First-principles data

- YMnPt (P4/nmm): DFT (r2SCAN) net magnetic moment μ 0.00 Bohr magnetons per atom